Simulation summary

When the etch step (*Ge)Ge(OH)3 + H2O(g) → *GeH + Ge(OH)4(g) (H2O breaking the last Ge-Ge back bond) on H-terminated Ge(111) (one H per surface Ge atom) (simulation box with 1.25 nm² in-plane area) is calculated with HSE06-D3(BJ)//r²SCAN+rVV10 with a ωB97M-V cluster correction (remark: r2SCAN+rVV10 missed its lab check on barriers), the forward barrier from the adsorbed state is 1.96 eV, the E(TS) − E(separated reactants) is 1.49 eV and the ΔE‡_rev (adsorbed products → TS) is 1.37 eV. We ran DD-RSH-CAM on the point defect Se(O) in rutile SnO2 (remark: an unsure finite-size correction; the host's gap may be too wide) and found that its charge-state transition level (+6/+4) under the CBM is 2.34 eV. When the Y(Hf)–Si(Hf) center in HfSiO4 (space group I41/amd, no. 141) (charge -2, spin 1/2, about C1 symmetry, nucleus: O with 1 Si at 1.59 Å and 1 Hf at 2.08 Å, 2.72 Å from the atom with the most spin) is calculated with HSE06 hybrid DFT, the a_iso(¹⁷O) is -63.6 MHz, the ¹⁷O anisotropic hfi parameter (A∥ − a)/2 is -5.27 MHz, the CQ(¹⁷O) is -2.65 MHz, the quadrupole asymmetry parameter is 0.31, the net unpaired spin inside the atomic Voronoi polyhedron is 0.053 electrons and the s-projected spin magnetization within the atom's PAW sphere is 0.007 electrons. We ran rev-vdW-DF2 on solid Al2(NHtBu)2(NMe2)4 (molecular crystal, sp. gr. P21/c, Z(primitive) = 2) and found that its lowest optical phonon frequency ω_opt(Γ) is 22 cm^-1.